Relaxed structures from a DFT study of interstitial O near the interface of amorphous Al2O3 on amorphous SiO2

They can include metastable forms and reference structures, such as a clean host or a free molecule. Learned potentials proposed many of the starting structures, and made any amorphous part.

A periodic cell (Al52O149Si35, charge -1, net moment 1 μB), relaxed in HSE06:
236
Lattice="11 0 0 0 11 0 0 0 24.3453" pbc="T T T"
Al 2.369 8.572 0.108
Al 5.412 0.892 0.196
Al 2.552 2.773 0.154
O 2.913 6.094 0.244
Si 7.166 7.322 0.271
O 1.065 1.867 0.424
O 4.198 8.582 0.386
Si 8.931 5.063 0.464
O 4.126 2.045 0.551
Al 6.012 4.698 0.585
O 2.524 10.267 0.762
Al 0.993 0.146 0.88
Al 10.532 2.711 0.923
O 6.073 6.441 1.13
O 7.667 4.285 1.176
O 9.475 1.444 1.317
Al 9.856 7.692 1.284
O 8.085 8.205 1.322
O 9.629 5.947 1.673
O 1.803 7.927 1.67
O 5.231 0.082 1.798
O 2.635 3.54 1.764
Al 2.36 6.252 1.89
Al 4.089 9.726 1.853
O 5.433 4.029 2.079
Al 4.188 2.855 2.219
O 10.921 3.485 2.458
O 0.665 10.761 2.594
Al 8.501 1.234 2.689
O 10.494 8.434 2.68
O 5.694 8.458 2.746
Al 5.413 6.711 2.821
Al 7.37 9.037 2.893
O 7.544 10.771 2.916
Al 7.138 4.065 3.015
O 1.238 5.452 2.99
Al 1.276 9.065 2.992
O 7.058 2.22 3.088
Al 10.31 5.067 3.1
O 3.691 6.388 3.085
Al 1.546 3.601 3.179
O 3.096 9.624 3.318
Al 5.928 0.782 3.38
O 4.423 1.869 3.649
O 8.742 4.335 3.741
O 6.377 5.614 3.828
Al 0.27 0.809 3.948
O 1.553 1.977 4.037
O 9.587 1.368 4.094
O 8.296 8.302 4.18
O 2.882 3.923 4.314
Al 10.133 7.898 4.392
O 10.207 6.162 4.468
Al 3.031 5.633 4.625
O 0.893 8.483 4.63
O 5.509 10.53 4.609
Al 3.836 10.033 4.886
Al 3.186 2.24 4.98
Al 9.148 5.053 5.49
O 0.215 10.889 5.466
O 3.03 0.467 5.58
Al 9.374 2.296 5.596
O 10.651 3.516 5.632
O 4.465 5.493 5.596
Al 6.218 5.866 5.694
O 2.021 6.328 5.888
O 7.93 6.26 5.896
Al 7.827 8.055 5.947
O 3.389 8.615 5.86
O 6.548 1.491 6.003
O 8.255 3.518 6.143
Al 1.691 8.092 6.138
O 9.821 8.328 6.239
Al 6.443 10.8 6.164
O 6.021 7.588 6.295
O 7.954 9.884 6.269
Al 1.593 0.241 6.534
Al 9.72 10.291 6.484
O 3.548 2.926 6.684
O 9.477 1.085 6.899
Al 6.848 2.894 6.937
O 6.094 4.516 7.04
Al 4.339 4.537 7.093
O 10.024 5.569 7.094
Al 4.547 8.179 7.149
O 5.337 9.872 7.116
Al 10.875 4.07 7.272
O 1.642 9.753 7.422
O 1.319 1.572 7.646
O 1.552 4.333 7.66
Al 10.191 7.221 7.735
O 0.971 7.479 7.738
Al 1.995 6.037 7.753
O 3.792 6.416 7.923
O 10.616 10.309 8.088
Al 2.509 2.918 8.236
Al 10.647 1.243 8.306
O 10.171 3.004 8.509
O 8.543 7.807 8.516
O 6.575 2.57 8.627
O 3.846 8.936 8.72
O 4.093 4.096 8.874
Al 5.368 9.99 8.869
O 7.048 10.764 8.918
Al 2.219 9.494 9.105
O 4.743 0.567 9.432
O 7.978 4.653 9.423
Al 6.16 4.096 9.502
O 10.372 6.415 9.481
Al 7.86 9.264 9.459
Al 8.606 6.306 9.608
O 2.036 5.741 9.724
Al 3.936 5.814 9.694
Al 9.063 3.314 9.836
O 6.241 8.602 9.81
Al 6.447 1.258 9.895
O 1.81 2.843 9.951
O 5.724 5.745 10.027
O 2.248 10.985 10.035
O 10.745 0.962 10.132
O 8.326 1.695 10.312
O 1.791 8.299 10.434
O 8.93 10.027 10.588
Al 0.587 6.921 10.67
Si 9.349 0.522 10.91
Al 1.453 1.345 10.911
Al 1.8 4.361 10.885
Al 3.96 0.132 10.95
O 5.995 2.977 10.959
O 4.06 7.099 10.985
Al 5.969 7.297 11.012
O 8.017 6.993 11.122
O 9.972 3.977 11.174
O 5.81 0.365 11.542
Si 3.038 8.222 11.572
O 3.314 4.221 11.695
O 10.512 7.789 11.742
O 3.796 9.581 11.701
O 3.066 1.23 11.993
O 1.086 5.638 12.018
O 0.748 1.963 12.412
O 7.696 4.192 12.438
Si 9.149 7.269 12.352
O 9.454 0.793 12.486
Si 6.404 3.275 12.518
Si 9.287 4.316 12.611
O 6.017 7.871 12.652
O 2.331 7.721 12.937
Si 6.061 0.473 13.145
O 9.442 5.839 13.074
Si 10.448 1.772 13.323
O 6.783 1.919 13.321
Si 3.676 4.137 13.257
O 5.289 4.131 13.326
Si 1.72 6.303 13.418
O 8.505 8.276 13.411
Si 3.217 1.254 13.622
O 9.824 3.232 13.677
Si 6.943 8.589 13.725
O 6.84 10.216 13.75
O 4.651 0.591 13.929
O 3.153 2.812 14.038
O 2.919 5.375 13.983
O 2.17 0.359 14.448
O 0.623 6.509 14.566
O 10.676 1.028 14.734
O 6.626 8.008 15.194
Si 0.982 0.536 15.521
Si 0.051 6.546 16.072
O 0.721 10.169 16.309
O 9.903 5.441 16.38
O 10.407 7.99 16.428
O 1.384 1.642 16.596
Si 6.823 7.957 16.777
O 1.285 6.277 17.062
O 7.834 6.775 17.225
O 7.204 9.493 17.225
Si 10.819 9.283 17.302
O 5.45 7.403 17.406
O 8.2 1.275 17.503
Si 8.854 5.598 17.62
O 1.774 3.808 17.786
O 8.198 4.099 17.856
O 9.573 10.107 17.892
Si 1.768 2.235 18.015
Si 8.069 10.673 17.963
O 3.219 8.381 18.062
Si 1.884 5.336 18.215
O 3.442 5.759 18.314
Si 4.245 7.17 18.404
O 3.241 1.76 18.497
Si 8.043 2.599 18.496
O 0.67 8.837 18.599
O 9.648 6.207 18.91
O 0.74 1.715 19.171
O 6.582 2.336 19.182
Si 2.169 8.937 19.15
O 7.371 10.816 19.427
O 2.527 10.448 19.494
O 1.032 5.457 19.591
O 9.105 2.504 19.73
Si 3.338 0.796 19.793
O 4.867 0.461 20.041
Si 6.392 0.96 20.047
O 4.746 7.233 19.951
Si 10.586 5.875 20.203
O 2.339 8.001 20.451
Si 0.885 1.524 20.791
O 2.508 1.486 21.032
O 9.674 4.778 20.951
Si 9.568 3.208 21.127
Si 3.676 7.425 21.16
O 0.214 0.221 21.446
O 10.894 6.899 21.386
O 0.075 2.729 21.489
O 6.711 1.188 21.581
O 3.395 6.077 21.97
O 4.301 8.552 22.124
O 10.023 9.096 22.118
O 8.5 2.896 22.296
Si 0.003 7.909 22.638
Si 10.267 10.598 22.62
O 8.869 0.376 22.779
Si 7.747 1.529 22.757
O 1.534 8.301 22.992
O 2.564 3.881 23.217
Si 3.468 5.202 23.331
Si 5.085 9.053 23.407
O 5.199 10.618 23.419
O 6.508 8.277 23.534
O 5.017 4.765 23.571
O 8.066 6.15 23.918
O 6.882 1.707 24.102
O 10.413 7.413 24.052
O 10.965 10.465 24.055
O 9.997 4.041 24.26

A periodic cell (Al52O149Si35, charge -1, net moment 1 μB), relaxed in HSE06:
236
Lattice="11 0 0 0 11 0 0 0 24.3453" pbc="T T T"
Al 5.358 0.911 0.126
Al 2.357 8.353 0.088
Al 2.472 2.784 0.152
O 2.845 6.219 0.215
Si 7.131 7.304 0.292
O 1.015 1.839 0.424
O 4.173 8.607 0.392
O 4.048 2.041 0.509
Si 8.888 5.035 0.469
Al 5.977 4.691 0.584
O 2.391 10.195 0.663
Al 0.88 0.098 0.828
Al 10.479 2.684 0.918
O 7.627 4.257 1.183
O 6.04 6.42 1.155
O 9.413 1.412 1.266
Al 9.838 7.646 1.285
O 8.081 8.179 1.316
O 5.143 0.082 1.724
O 9.582 5.912 1.682
O 1.803 7.877 1.712
Al 3.849 9.876 1.701
O 2.589 3.556 1.77
Al 2.341 6.2 1.938
O 5.397 3.982 2.057
Al 4.135 2.835 2.189
O 10.867 3.449 2.454
O 0.601 10.699 2.557
Al 8.467 1.186 2.656
O 10.493 8.372 2.682
Al 5.403 6.659 2.874
O 5.769 8.345 2.895
Al 7.38 8.984 2.899
O 7.486 10.732 2.862
Al 7.098 4.015 3.028
O 1.183 5.404 2.988
Al 1.236 9.016 2.99
O 7.022 2.173 3.073
Al 10.277 5.038 3.104
O 3.676 6.292 3.132
Al 1.482 3.559 3.2
O 3.04 9.664 3.249
Al 5.873 0.746 3.284
O 4.361 1.839 3.611
O 8.709 4.293 3.758
Al 0.243 0.707 3.947
O 6.306 5.504 3.874
O 9.585 1.331 4.031
O 1.517 1.894 3.974
O 8.337 8.284 4.168
O 2.802 3.857 4.376
Al 10.143 7.881 4.421
O 10.177 6.139 4.468
O 0.905 8.457 4.648
O 5.442 10.573 4.56
Al 3.03 5.561 4.699
Al 3.786 10.021 4.816
Al 3.105 2.152 4.949
Al 9.46 2.305 5.508
Al 9.106 5.072 5.486
O 0.144 10.805 5.492
O 2.945 0.42 5.562
O 10.767 3.472 5.604
O 4.415 5.355 5.73
Al 6.17 5.819 5.727
O 3.414 8.631 5.821
O 7.88 6.249 5.88
O 2.028 6.323 5.897
Al 7.781 8.033 5.898
O 6.535 1.504 6.082
Al 6.398 10.82 6.056
O 8.385 3.499 6.176
Al 1.718 8.099 6.184
O 9.783 8.315 6.244
O 7.862 9.861 6.188
O 5.985 7.578 6.273
Al 9.584 10.265 6.524
Al 1.532 0.115 6.552
O 9.438 1.099 6.789
O 3.445 2.776 6.792
O 6.179 4.386 6.927
Al 7.022 2.843 7.011
Al 4.451 4.232 7.101
O 9.976 5.538 7.084
O 5.374 9.939 7.112
Al 4.552 8.251 7.154
Al 10.798 4.034 7.271
O 1.674 9.678 7.463
O 1.113 1.409 7.672
O 1.487 4.311 7.686
Al 10.204 7.178 7.717
O 0.952 7.417 7.729
Al 2.052 6.025 7.755
O 3.757 6.72 7.917
Al 2.207 2.755 8.146
O 9.807 10.285 8.308
Al 10.389 1.112 8.359
O 10.108 2.943 8.531
O 8.657 7.787 8.545
O 6.706 2.638 8.724
O 3.975 9.073 8.803
Al 5.444 10.105 8.844
O 4.42 4.346 8.89
O 7.167 10.868 9.006
Al 2.315 9.548 9.11
Al 8.398 9.479 9.263
O 4.867 0.664 9.491
Al 6.226 4.262 9.525
O 8.034 4.713 9.451
O 10.445 6.361 9.516
Al 4.127 6.075 9.557
O 2.224 5.763 9.68
Al 8.672 6.349 9.666
O 6.526 8.884 9.716
O 1.88 2.861 9.919
Al 9.061 3.343 9.888
O 5.943 6.037 9.91
O 2.321 0.057 10.026
Al 6.471 1.444 10.091
O 10.767 0.946 10.208
O 8.361 1.734 10.444
O 1.894 8.322 10.42
Al 0.659 6.961 10.654
Al 1.995 4.413 10.829
O 8.886 10.1 10.833
Al 1.482 1.388 10.931
Al 4.006 0.189 10.966
O 6.09 3.149 11.042
O 4.225 7.223 10.967
Al 6.18 7.53 10.972
Si 9.394 0.576 11.08
O 9.916 4.014 11.235
O 8.103 7.09 11.163
O 5.858 0.487 11.623
Si 3.137 8.269 11.572
O 10.608 7.885 11.711
O 3.838 9.656 11.74
O 3.373 4.136 11.783
O 3.104 1.262 12.025
O 1.185 5.678 11.957
O 0.811 2.079 12.42
Si 9.249 7.395 12.362
O 9.538 0.918 12.637
Si 6.443 3.405 12.636
O 7.709 4.356 12.646
O 6.136 8.1 12.608
Si 9.316 4.431 12.675
O 2.439 7.72 12.925
O 9.546 5.962 13.069
Si 6.123 0.571 13.227
Si 3.678 4.118 13.348
Si 10.555 1.937 13.398
O 6.825 2.025 13.397
Si 1.765 6.327 13.394
O 8.62 8.39 13.445
O 5.288 4.18 13.458
Si 3.253 1.25 13.653
O 9.92 3.389 13.747
Si 7.056 8.721 13.742
O 6.951 10.347 13.838
O 4.7 0.627 13.989
O 2.898 5.364 14.026
O 3.17 2.79 14.135
O 2.196 0.307 14.413
O 0.652 6.572 14.526
O 10.826 1.272 14.841
O 6.691 8.058 15.172
Si 1.068 0.545 15.54
Si 0.047 6.554 16.021
O 0.635 10.168 16.224
O 9.903 5.439 16.325
O 10.377 7.979 16.406
O 1.67 1.473 16.686
Si 6.83 7.944 16.76
O 1.273 6.278 17.021
O 7.835 6.755 17.208
Si 10.793 9.28 17.262
O 7.179 9.47 17.267
O 5.448 7.362 17.357
O 8.193 1.249 17.49
Si 8.864 5.576 17.577
O 1.683 3.791 17.711
O 8.212 4.073 17.817
O 9.556 10.083 17.899
O 3.213 8.332 18.007
Si 8.057 10.656 17.976
Si 1.819 2.243 18.06
Si 1.868 5.316 18.154
O 3.438 5.707 18.242
Si 4.236 7.122 18.349
Si 8.032 2.581 18.468
O 0.68 8.847 18.538
O 3.278 1.943 18.693
O 9.66 6.162 18.877
O 6.556 2.327 19.129
Si 2.182 8.955 19.074
O 0.747 1.705 19.17
O 2.554 10.488 19.306
O 7.371 10.828 19.447
O 1.061 5.457 19.557
O 9.077 2.479 19.72
Si 3.332 0.791 19.826
O 4.708 7.188 19.91
O 4.857 0.415 20.045
Si 6.365 0.971 20.025
Si 10.604 5.845 20.169
O 2.347 8.087 20.425
Si 0.833 1.429 20.782
O 9.723 4.731 20.926
O 2.441 1.319 21.104
Si 9.567 3.168 21.115
Si 3.651 7.43 21.121
O 0.08 0.127 21.343
O 10.887 6.875 21.353
O 0.052 2.639 21.507
O 6.632 1.282 21.555
O 3.329 6.089 21.943
O 4.308 8.506 22.12
O 9.921 9.017 22.122
O 8.498 2.884 22.291
Si 10.954 7.865 22.625
Si 10.149 10.543 22.556
O 8.748 0.323 22.694
Si 7.696 1.539 22.725
O 1.48 8.276 22.971
O 2.469 3.948 23.262
Si 3.4 5.251 23.325
Si 5.063 9.048 23.405
O 5.159 10.617 23.372
O 4.935 4.8 23.599
O 6.481 8.275 23.563
O 8.013 6.121 23.926
O 10.842 10.475 23.991
O 6.831 1.729 24.072
O 10.398 7.351 24.052
O 9.957 4.022 24.258

A periodic cell (Al52O149Si35, charge -2), relaxed in HSE06:
236
Lattice="11 0 0 0 11 0 0 0 24.3453" pbc="T T T"
Al 2.458 8.801 0.079
Al 5.423 0.965 0.192
Al 2.623 2.903 0.192
Si 7.256 7.46 0.153
O 4.286 8.757 0.304
O 1.111 2.025 0.37
Si 8.962 5.212 0.445
O 3.163 6.111 0.399
O 4.205 2.171 0.563
O 2.469 10.45 0.635
Al 6.037 4.975 0.69
Al 0.966 0.302 0.811
Al 10.615 2.889 0.888
O 6.236 6.669 1.098
O 8.22 8.435 1.108
O 9.544 1.607 1.198
O 7.705 4.441 1.166
Al 9.952 7.819 1.212
O 9.643 6.109 1.661
O 2.062 8.078 1.658
O 5.277 0.173 1.79
O 2.725 3.632 1.827
Al 4.405 9.64 1.927
Al 2.6 6.429 2.015
O 5.501 4.165 2.134
Al 4.283 2.963 2.226
O 0.035 3.637 2.432
O 10.676 8.588 2.549
Al 8.557 1.344 2.553
O 0.745 10.94 2.559
O 5.779 8.643 2.7
Al 7.503 9.171 2.655
O 7.59 10.893 2.791
Al 1.443 9.27 2.864
Al 10.415 5.219 3.012
O 1.36 5.618 2.997
O 7.141 2.321 3.139
Al 7.15 4.192 3.071
Al 1.642 3.761 3.23
Al 5.984 0.9 3.329
O 3.244 9.821 3.25
O 3.798 6.641 3.388
O 4.493 2.021 3.692
O 8.828 4.45 3.677
Al 5.542 7.09 3.657
O 8.417 8.305 3.839
O 9.656 1.409 3.934
Al 0.379 0.951 3.956
O 1.707 2.086 3.981
O 6.426 5.571 4.099
Al 10.312 8.054 4.255
O 10.246 6.312 4.361
O 2.899 4.139 4.472
O 1.101 8.592 4.477
O 5.559 10.812 4.687
Al 3.037 5.839 4.848
Al 3.903 10.226 4.839
Al 3.205 2.364 5.03
Al 9.129 5.218 5.326
O 6.07 7.792 5.278
Al 9.373 2.376 5.383
O 10.833 3.308 5.44
O 0.277 10.951 5.443
Al 7.932 8.26 5.548
O 3.021 0.529 5.662
O 3.596 8.724 5.73
O 9.848 8.545 5.947
O 7.961 10.041 5.931
O 8.292 3.629 6.016
O 4.367 5.951 5.99
Al 6.278 6.003 6.049
Al 1.889 8.339 5.992
O 8.096 6.505 6.089
O 1.884 6.586 6.128
Al 6.477 10.901 6.252
Al 9.683 10.386 6.351
Al 1.58 0.164 6.605
O 9.445 1.204 6.678
O 6.491 1.531 6.668
O 3.431 3.003 6.727
O 10.22 5.417 6.767
O 5.959 4.401 6.895
Al 4.86 8.1 6.914
Al 7.031 3.062 7.111
Al 10.87 3.851 7.068
O 5.679 9.684 7.177
Al 4.252 4.605 7.312
O 1.613 9.518 7.348
O 1.186 1.447 7.725
O 1.41 4.206 7.739
Al 9.534 6.713 7.727
O 6.063 6.94 7.657
Al 1.653 5.928 7.801
O 9.985 10.436 8.137
Al 10.394 1.246 8.296
Al 2.425 2.822 8.272
O 9.973 3.041 8.38
O 3.334 5.862 8.367
O 8.556 8.055 8.446
O 0.272 6.894 8.475
O 3.92 8.734 8.499
O 8.459 5.62 8.727
O 7.218 3.235 8.934
O 4.13 3.643 9
Al 2.374 9.343 8.986
Al 5.557 9.592 8.952
Al 7.209 6.976 9.088
Al 8.763 9.642 9.147
O 7.202 10.452 9.197
Al 8.818 4.006 9.33
O 4.922 0.129 9.652
Al 5.718 3.66 9.82
O 6.059 8.161 9.921
O 1.834 2.701 9.96
O 2.317 10.815 9.959
O 10.72 0.981 10.148
Al 3.592 5.343 10.129
Al 0.566 6.854 10.226
O 5.507 5.323 10.332
O 1.631 5.429 10.254
O 1.803 8.171 10.283
Al 6.553 0.631 10.425
Al 1.46 1.196 10.78
O 9.347 9.841 10.764
O 8.163 1.215 10.892
O 9.66 4.113 10.859
O 7.626 6.707 10.984
Si 9.508 0.375 11.144
O 5.782 2.399 11.084
Al 3.915 10.791 11.061
O 3.9 6.831 11.172
O 10.211 7.235 11.152
Al 1.426 3.923 11.299
Al 5.775 7.004 11.271
Si 2.822 7.954 11.607
O 3.235 4.12 11.695
O 3.558 9.306 11.882
O 5.703 10.89 11.875
O 2.987 0.953 12.035
Si 8.871 7.039 11.992
O 0.825 2.306 12.182
O 7.476 3.931 12.208
Si 9.051 4.265 12.346
Si 6.324 2.914 12.571
O 10.031 0.586 12.668
O 0.824 4.872 12.676
O 1.883 7.342 12.76
O 5.907 7.625 12.916
O 9.104 5.743 12.956
O 8.454 8.212 13.04
Si 10.643 1.962 13.271
O 5.223 3.816 13.346
Si 3.622 3.998 13.278
Si 5.988 0.192 13.434
O 9.619 3.177 13.377
O 6.749 1.637 13.474
Si 1.573 5.951 13.565
Si 3.149 1.077 13.657
Si 7.02 8.358 13.797
O 3.024 2.655 13.993
O 3.01 5.288 14.049
O 4.556 0.454 14.139
O 6.778 9.966 14.078
O 2.041 0.193 14.422
O 0.015 1.679 14.816
O 0.66 6.406 14.801
O 7.104 7.75 15.304
Si 0.987 0.639 15.56
Si 0.022 6.528 16.248
O 0.23 10.379 16.185
O 9.851 5.442 16.518
O 10.387 7.994 16.51
O 1.775 1.366 16.745
Si 6.923 7.858 16.89
O 1.201 6.289 17.316
O 5.464 7.289 17.3
Si 10.733 9.346 17.315
O 7.149 9.435 17.349
O 7.859 6.755 17.621
O 8.238 1.2 17.651
O 1.763 3.75 17.696
Si 8.899 5.549 17.828
O 8.255 4.042 18.012
O 3.273 8.301 17.962
Si 1.901 2.207 18.09
O 9.497 9.972 18.124
Si 8.024 10.602 18.122
Si 1.912 5.238 18.287
O 3.473 5.672 18.302
Si 4.281 7.088 18.348
O 0.796 9.012 18.468
Si 8.088 2.541 18.631
O 3.353 1.94 18.757
Si 2.281 8.967 19.04
O 9.805 6.096 19.063
O 0.812 1.689 19.19
O 6.599 2.315 19.25
O 2.73 10.469 19.314
O 7.338 10.791 19.584
O 1.155 5.219 19.727
Si 3.404 0.792 19.901
O 9.13 2.455 19.887
O 4.773 7.211 19.897
O 4.908 0.471 20.244
Si 6.415 0.991 20.19
Si 10.738 5.743 20.346
O 2.406 8.059 20.372
Si 0.886 1.441 20.81
O 9.759 4.722 21.124
Si 3.74 7.507 21.132
O 2.474 1.277 21.151
O 0.052 0.185 21.346
Si 9.668 3.145 21.271
O 0.204 2.698 21.536
O 0.125 6.815 21.452
O 6.75 1.385 21.68
O 4.394 8.699 21.996
O 3.493 6.226 22.056
O 10.117 8.992 22.125
O 8.726 2.755 22.507
Si 0.193 7.892 22.648
Si 10.215 10.525 22.587
O 8.741 0.153 22.741
Si 7.815 1.465 22.881
O 1.702 8.395 22.942
O 2.68 4.011 23.25
Si 5.16 9.19 23.304
O 5.243 10.758 23.336
Si 3.617 5.309 23.401
O 6.579 8.411 23.405
O 5.165 4.854 23.582
O 8.217 6.316 23.826
O 10.927 10.558 24.013
O 10.686 7.417 24.088
O 6.99 1.641 24.239
O 10.072 4.228 24.261

A periodic cell (Al52O149Si35, charge -2), relaxed in HSE06:
236
Lattice="11 0 0 0 11 0 0 0 24.3453" pbc="T T T"
Al 2.314 8.714 0.109
Al 5.388 0.855 0.201
Al 2.517 2.696 0.16
O 2.977 5.971 0.303
Si 7.137 7.306 0.273
O 0.977 1.866 0.367
O 4.159 8.643 0.423
Si 8.901 5.067 0.465
O 4.116 2.01 0.561
Al 5.988 4.669 0.579
O 2.349 10.372 0.591
Al 0.83 0.149 0.844
Al 10.492 2.73 0.903
O 6.046 6.421 1.137
O 7.643 4.277 1.177
O 9.437 1.447 1.261
Al 9.849 7.686 1.277
O 8.066 8.198 1.307
O 1.804 7.927 1.634
O 9.593 5.949 1.674
O 5.271 0.039 1.804
O 2.583 3.438 1.783
Al 2.352 6.256 1.893
Al 4.363 9.538 2.023
O 5.396 4.008 2.071
Al 4.156 2.82 2.219
O 10.881 3.486 2.442
O 0.633 10.728 2.587
Al 8.498 1.222 2.657
O 5.701 8.428 2.73
O 10.495 8.413 2.675
Al 5.388 6.647 2.827
Al 7.412 9.025 2.887
O 7.558 10.754 2.923
Al 7.119 4.047 3.021
O 1.223 5.431 2.966
Al 1.29 9.048 2.974
O 7.051 2.207 3.07
Al 10.295 5.069 3.097
O 3.67 6.38 3.121
Al 1.499 3.568 3.191
O 3.127 9.596 3.279
Al 5.92 0.794 3.399
O 4.397 1.851 3.659
O 8.722 4.331 3.733
O 6.328 5.57 3.838
Al 0.259 0.722 3.977
O 9.614 1.374 4.022
O 1.506 1.933 4.034
O 8.289 8.24 4.144
O 2.831 3.884 4.342
Al 10.15 7.899 4.408
O 10.196 6.16 4.46
O 0.924 8.467 4.622
O 5.467 10.523 4.578
Al 2.999 5.599 4.669
Al 3.8 10.02 4.896
Al 3.11 2.18 4.971
Al 9.448 2.327 5.504
Al 9.128 5.072 5.485
O 0.144 10.803 5.499
O 2.941 0.427 5.571
O 10.716 3.541 5.597
O 4.402 5.41 5.673
Al 6.167 5.834 5.706
O 3.406 8.593 5.833
O 7.884 6.24 5.865
O 1.99 6.317 5.891
Al 7.789 8.024 5.917
O 6.502 1.509 5.966
O 8.338 3.505 6.132
Al 6.408 10.818 6.144
Al 1.701 8.102 6.181
O 9.785 8.321 6.211
O 7.866 9.85 6.159
O 5.985 7.575 6.264
Al 9.573 10.275 6.533
Al 1.524 0.124 6.564
O 9.431 1.113 6.762
O 3.429 2.811 6.76
Al 6.963 2.843 6.946
O 6.133 4.393 6.861
Al 4.407 4.304 7.075
O 9.967 5.558 7.093
O 5.32 9.908 7.1
Al 4.541 8.222 7.175
Al 10.786 4.051 7.282
O 1.679 9.674 7.447
O 1.108 1.427 7.664
O 1.476 4.309 7.679
Al 10.18 7.209 7.726
O 0.936 7.427 7.727
Al 2.019 6.025 7.756
O 3.749 6.653 7.905
Al 2.217 2.764 8.149
Al 10.361 1.103 8.35
O 9.809 10.29 8.294
O 10.093 2.949 8.514
O 8.6 7.802 8.49
O 6.652 2.659 8.655
O 3.966 9.023 8.803
O 7.123 10.933 8.791
O 4.36 4.307 8.866
Al 5.506 10.048 8.862
Al 2.317 9.529 9.097
Al 8.204 9.537 9.235
O 4.823 0.619 9.434
O 8.01 4.715 9.431
Al 6.187 4.215 9.533
O 10.4 6.404 9.513
Al 4.088 6.027 9.57
Al 8.617 6.372 9.63
O 2.175 5.754 9.674
O 6.473 8.767 9.741
Al 6.507 1.317 9.885
O 1.849 2.851 9.916
Al 9.04 3.352 9.865
O 5.883 5.959 9.942
O 2.297 0.037 10.007
O 10.746 0.936 10.193
O 8.345 1.736 10.374
O 1.857 8.318 10.419
Al 0.617 6.972 10.662
Al 1.952 4.404 10.822
O 8.807 10.109 10.791
Al 4.01 0.172 10.931
Al 1.463 1.359 10.909
Al 6.134 7.49 10.947
Si 9.35 0.569 11.027
O 6.071 3.123 11.009
O 4.168 7.185 10.967
O 9.921 3.988 11.22
O 8.083 7.04 11.167
O 5.851 0.44 11.553
Si 3.108 8.258 11.562
O 10.579 7.869 11.75
O 3.808 9.645 11.729
O 3.348 4.136 11.757
O 3.094 1.246 11.993
O 1.161 5.671 11.959
O 0.798 2.012 12.42
Si 9.213 7.347 12.364
O 9.48 0.914 12.588
Si 6.433 3.359 12.586
O 7.712 4.298 12.633
O 6.089 8.011 12.615
Si 9.313 4.39 12.663
O 2.411 7.719 12.926
O 9.536 5.918 13.079
Si 6.106 0.527 13.153
Si 3.679 4.104 13.315
Si 10.521 1.883 13.368
O 6.805 1.978 13.353
O 5.287 4.146 13.423
Si 1.761 6.314 13.386
O 8.57 8.322 13.463
Si 3.245 1.236 13.618
O 9.926 3.349 13.736
Si 7.005 8.67 13.726
O 6.913 10.297 13.789
O 4.688 0.597 13.936
O 2.904 5.352 14.005
O 3.164 2.777 14.103
O 2.199 0.311 14.425
O 0.664 6.543 14.542
O 10.767 1.164 14.795
O 6.632 8.059 15.188
Si 1.041 0.527 15.519
Si 0.071 6.535 16.036
O 0.68 10.151 16.257
O 9.927 5.424 16.354
O 10.407 7.963 16.425
O 1.55 1.526 16.654
Si 6.826 7.942 16.766
O 1.297 6.256 17.04
O 7.844 6.749 17.183
Si 10.818 9.266 17.279
O 7.2 9.464 17.273
O 5.47 7.363 17.427
O 8.216 1.246 17.498
Si 8.871 5.58 17.586
O 1.739 3.776 17.766
O 8.222 4.075 17.832
O 9.576 10.076 17.904
Si 8.076 10.652 17.981
Si 1.804 2.212 18.053
O 3.235 8.341 18.065
Si 1.879 5.306 18.192
O 3.442 5.718 18.307
Si 4.252 7.127 18.413
Si 8.044 2.578 18.474
O 3.273 1.827 18.615
O 0.687 8.826 18.567
O 9.647 6.184 18.893
O 6.562 2.322 19.121
Si 2.178 8.916 19.135
O 0.756 1.677 19.189
O 2.54 10.435 19.446
O 7.388 10.828 19.452
O 1.029 5.431 19.57
O 9.081 2.474 19.733
Si 3.341 0.768 19.834
O 4.872 0.406 20.037
Si 6.376 0.97 20.027
O 4.718 7.186 19.976
Si 10.581 5.842 20.188
O 2.325 7.995 20.451
Si 0.87 1.476 20.814
O 9.659 4.745 20.927
O 2.485 1.388 21.091
Si 9.567 3.175 21.123
Si 3.639 7.389 21.181
O 10.9 6.846 21.385
O 0.143 0.203 21.468
O 0.084 2.717 21.475
O 6.636 1.303 21.553
O 3.353 6.042 21.995
O 10.002 9.037 22.069
O 4.252 8.516 22.156
O 8.536 2.843 22.318
Si 10.988 7.87 22.63
Si 10.158 10.543 22.596
O 8.727 0.275 22.666
Si 7.698 1.511 22.738
O 1.51 8.266 23.007
O 2.589 3.808 23.219
Si 3.478 5.138 23.343
Si 5.045 9.053 23.419
O 5.204 10.612 23.381
O 5.047 4.731 23.526
O 6.457 8.26 23.552
O 8.026 6.139 23.911
O 10.371 7.382 24.037
O 6.856 1.681 24.096
O 10.747 10.43 24.076
O 9.969 4.064 24.241
